DFT results

a two-atom system of uncharged Cu and Tc in free space (lowest potential curve found, separated-atom asymptote set to zero) was studied in scalar-relativistic MP2 (remark: not checked against measurements), where its interaction energy (0.7 Å apart) equals 563.6 eV, its interaction energy (0.8 Å apart) equals 323.6 eV, its interaction energy (1.3 Å apart) equals 28.71 eV, its interaction energy (1.4 Å apart) equals 17.95 eV, its interaction energy (1.6 Å apart) equals 6.994 eV and its interaction energy (1.8 Å apart) equals 1.788 eV.
a two-atom system of uncharged In and Pb in free space (lowest potential curve found, separated-atom asymptote set to zero) was studied in scalar-relativistic r2SCAN (remark: not checked against measurements), where its interaction energy (0.4 Å apart) equals 8751.3 eV, its interaction energy (0.45 Å apart) equals 6132.2 eV, its interaction energy (0.5 Å apart) equals 4450.3 eV, its interaction energy (0.6 Å apart) equals 2510.8 eV, its interaction energy (0.7 Å apart) equals 1458.8 eV and its interaction energy (0.8 Å apart) equals 873.9 eV.
a two-atom system of uncharged K and V in free space (lowest potential curve found, separated-atom asymptote set to zero) was studied in scalar-relativistic PBE0 (remark: not checked against measurements), where its interaction energy (1.8 Å apart) equals 3.395 eV, its interaction energy (2 Å apart) equals 1.741 eV, its interaction energy (2.2 Å apart) equals 0.800 eV, its interaction energy (2.4 Å apart) equals 0.159 eV and its interaction energy (2.6 Å apart) equals -0.238 eV.
Within scalar-relativistic r2SCAN, an isolated pair of neutral Cl and Cu atoms (lowest electronic state found, relative to the separate atoms) (remark: not checked against measurements) is found to have an interaction energy (0.5 Å apart) of 947.3 eV, an interaction energy (0.6 Å apart) of 521.0 eV, an interaction energy (0.7 Å apart) of 284.0 eV, an interaction energy (0.8 Å apart) of 161.7 eV, an interaction energy (0.9 Å apart) of 96.46 eV and an interaction energy (1 Å apart) of 59.33 eV.
an isolated pair of neutral Be and Bi atoms (lowest electronic state found, relative to the separate atoms) was studied in scalar-relativistic r2SCAN (remark: not checked against measurements), where its interaction energy (0.45 Å apart) equals 780.0 eV, its interaction energy (0.5 Å apart) equals 583.9 eV, its interaction energy (0.6 Å apart) equals 344.9 eV and its interaction energy (0.7 Å apart) equals 208.3 eV.
an isolated pair of neutral Sb and Au atoms (lowest electronic state found, relative to the separate atoms) was studied in scalar-relativistic Hartree-Fock (remark: not checked against measurements), where its interaction energy (1.5 Å apart) equals 38.72 eV, its interaction energy (1.6 Å apart) equals 24.77 eV, its interaction energy (1.8 Å apart) equals 9.663 eV, its interaction energy (2 Å apart) equals 3.187 eV, its interaction energy (2.2 Å apart) equals 0.493 eV and its interaction energy (2.4 Å apart) equals -0.503 eV.
Within scalar-relativistic Hartree-Fock, a two-atom system of uncharged Sc and Se in free space (lowest potential curve found, separated-atom asymptote set to zero) (remark: not checked against measurements) is found to have an interaction energy (0.6 Å apart) of 708.7 eV, an interaction energy (0.7 Å apart) of 436.0 eV, an interaction energy (0.8 Å apart) of 283.0 eV, an interaction energy (0.9 Å apart) of 186.5 eV, an interaction energy (1 Å apart) of 122.0 eV and an interaction energy (1.1 Å apart) of 80.48 eV.
Within scalar-relativistic ωB97M-V, a two-atom system of uncharged Ne and Lu in free space (lowest potential curve found, separated-atom asymptote set to zero) (remark: not checked against measurements) is found to have an interaction energy (1.2 Å apart) of 32.70 eV, an interaction energy (1.3 Å apart) of 21.41 eV, an interaction energy (1.4 Å apart) of 13.94 eV, an interaction energy (1.5 Å apart) of 9.060 eV, an interaction energy (1.6 Å apart) of 5.910 eV and an interaction energy (1.8 Å apart) of 2.609 eV.
a two-atom system of uncharged He and Cr in free space (lowest potential curve found, separated-atom asymptote set to zero) was studied in scalar-relativistic r2SCAN (remark: not checked against measurements), where its interaction energy (0.25 Å apart) equals 742.2 eV, its interaction energy (0.3 Å apart) equals 493.4 eV, its interaction energy (0.35 Å apart) equals 337.6 eV, its interaction energy (0.4 Å apart) equals 237.7 eV, its interaction energy (0.45 Å apart) equals 172.2 eV and its interaction energy (0.5 Å apart) equals 128.0 eV.
an isolated pair of neutral He and Y atoms (lowest electronic state found, relative to the separate atoms) was studied in scalar-relativistic MP2 (remark: not checked against measurements), where its interaction energy (2.2 Å apart) equals 0.502 eV, its interaction energy (2.4 Å apart) equals 0.381 eV, its interaction energy (2.6 Å apart) equals 0.292 eV, its interaction energy (2.8 Å apart) equals 0.219 eV, its interaction energy (3 Å apart) equals 0.162 eV and its interaction energy (3.25 Å apart) equals 0.110 eV.
Within scalar-relativistic MP2, a two-atom system of uncharged Ar and Mn in free space (lowest potential curve found, separated-atom asymptote set to zero) (remark: not checked against measurements) is found to have an interaction energy (0.25 Å apart) of 5421.8 eV, an interaction energy (0.3 Å apart) of 3552.1 eV, an interaction energy (0.35 Å apart) of 2406.6 eV, an interaction energy (0.4 Å apart) of 1674.3 eV, an interaction energy (0.45 Å apart) of 1202.8 eV and an interaction energy (0.5 Å apart) of 892.4 eV.
an isolated pair of neutral Be and Te atoms (lowest electronic state found, relative to the separate atoms) was studied in scalar-relativistic LDA (remark: not checked against measurements), where its interaction energy (0.4 Å apart) equals 846.3 eV, its interaction energy (0.45 Å apart) equals 629.4 eV, its interaction energy (0.5 Å apart) equals 476.8 eV, its interaction energy (0.6 Å apart) equals 279.0 eV, its interaction energy (0.7 Å apart) equals 166.6 eV and its interaction energy (0.8 Å apart) equals 102.7 eV.
Within scalar-relativistic MP2, an isolated pair of neutral Mo and W atoms (lowest electronic state found, relative to the separate atoms) (remark: not checked against measurements; lacks spin-orbit coupling, which matters here; less sure, as one determinant describes the pair poorly) is found to have an interaction energy (1.2 Å apart) of 71.62 eV, an interaction energy (1.3 Å apart) of 38.96 eV and an interaction energy (2 Å apart) of -5.073 eV.
a two-atom system of uncharged Fe and Ni in free space (lowest potential curve found, separated-atom asymptote set to zero) was studied in scalar-relativistic MP2 (remark: not checked against measurements), where its interaction energy (0.7 Å apart) equals 326.1 eV, its interaction energy (0.8 Å apart) equals 188.2 eV, its interaction energy (0.9 Å apart) equals 109.6 eV, its interaction energy (1 Å apart) equals 63.17 eV, its interaction energy (1.4 Å apart) equals 6.791 eV and its interaction energy (2 Å apart) equals -0.738 eV.
Within scalar-relativistic Hartree-Fock, an isolated pair of neutral Li and Os atoms (lowest electronic state found, relative to the separate atoms) (remark: not checked against measurements; lacks spin-orbit coupling, which matters here) is found to have an interaction energy (1.3 Å apart) of 9.027 eV, an interaction energy (1.4 Å apart) of 6.263 eV, an interaction energy (1.5 Å apart) of 4.407 eV, an interaction energy (1.6 Å apart) of 3.102 eV, an interaction energy (1.8 Å apart) of 1.444 eV and an interaction energy (2 Å apart) of 0.546 eV.
an isolated pair of neutral Mg and K atoms (lowest electronic state found, relative to the separate atoms) was studied in scalar-relativistic r2SCAN (remark: not checked against measurements), where its interaction energy (1.5 Å apart) equals 12.98 eV, its interaction energy (1.6 Å apart) equals 9.625 eV, its interaction energy (1.8 Å apart) equals 5.693 eV, its interaction energy (2 Å apart) equals 3.621 eV, its interaction energy (2.2 Å apart) equals 2.383 eV and its interaction energy (2.4 Å apart) equals 1.587 eV.
Within scalar-relativistic LDA, a two-atom system of uncharged Ge and W in free space (lowest potential curve found, separated-atom asymptote set to zero) (remark: not checked against measurements) is found to have an interaction energy (0.8 Å apart) of 464.8 eV and an interaction energy (0.9 Å apart) of 281.1 eV.
a two-atom system of uncharged W and Pb in free space (lowest potential curve found, separated-atom asymptote set to zero) was studied in scalar-relativistic ωB97M-V (remark: not checked against measurements; lacks spin-orbit coupling, which matters here), where its interaction energy (2 Å apart) equals 3.733 eV, its interaction energy (2.2 Å apart) equals 0.274 eV, its interaction energy (2.4 Å apart) equals -1.310 eV and its interaction energy (2.6 Å apart) equals -1.827 eV.
Within scalar-relativistic ωB97M-V, a two-atom system of uncharged Mn and Hg in free space (lowest potential curve found, separated-atom asymptote set to zero) (remark: not checked against measurements) is found to have an interaction energy (2.2 Å apart) of 1.781 eV, an interaction energy (2.4 Å apart) of 0.824 eV, an interaction energy (2.6 Å apart) of 0.358 eV and an interaction energy (2.8 Å apart) of 0.131 eV.
Within scalar-relativistic Hartree-Fock, a two-atom system of uncharged Rh and W in free space (lowest potential curve found, separated-atom asymptote set to zero) (remark: not checked against measurements; lacks spin-orbit coupling, which matters here) is found to have an interaction energy (1.1 Å apart) of 140.9 eV, an interaction energy (1.2 Å apart) of 85.99 eV, an interaction energy (1.3 Å apart) of 52.63 eV, an interaction energy (1.4 Å apart) of 32.11 eV, an interaction energy (1.5 Å apart) of 19.66 eV and an interaction energy (1.6 Å apart) of 12.25 eV.
Within scalar-relativistic Hartree-Fock, a two-atom system of uncharged He and Pb in free space (lowest potential curve found, separated-atom asymptote set to zero) (remark: not checked against measurements; lacks spin-orbit coupling, which matters here) is found to have an interaction energy (2 Å apart) of 0.668 eV, an interaction energy (2.2 Å apart) of 0.330 eV, an interaction energy (2.4 Å apart) of 0.162 eV and an interaction energy (2.6 Å apart) of 0.078 eV.
a two-atom system of uncharged P and V in free space (lowest potential curve found, separated-atom asymptote set to zero) was studied in scalar-relativistic LDA (remark: not checked against measurements), where its interaction energy (0.45 Å apart) equals 994.1 eV, its interaction energy (0.5 Å apart) equals 739.7 eV, its interaction energy (0.6 Å apart) equals 438.7 eV, its interaction energy (0.7 Å apart) equals 279.3 eV, its interaction energy (0.8 Å apart) equals 173.8 eV and its interaction energy (0.9 Å apart) equals 104.5 eV.
Within scalar-relativistic PBE0, a two-atom system of uncharged Ti and Ru in free space (lowest potential curve found, separated-atom asymptote set to zero) (remark: not checked against measurements) is found to have an interaction energy (0.6 Å apart) of 930.1 eV, an interaction energy (0.7 Å apart) of 524.2 eV, an interaction energy (0.8 Å apart) of 292.8 eV, an interaction energy (0.9 Å apart) of 166.9 eV, an interaction energy (1 Å apart) of 96.32 eV and an interaction energy (1.1 Å apart) of 54.88 eV.
a two-atom system of uncharged Fe and Zr in free space (lowest potential curve found, separated-atom asymptote set to zero) was studied in scalar-relativistic ωB97M-V (remark: not checked against measurements), where its interaction energy (0.25 Å apart) equals 10590.5 eV, its interaction energy (0.3 Å apart) equals 6957.8 eV, its interaction energy (0.35 Å apart) equals 4622.8 eV, its interaction energy (0.4 Å apart) equals 3213.4 eV, its interaction energy (0.45 Å apart) equals 2305.2 eV and its interaction energy (0.5 Å apart) equals 1682.0 eV.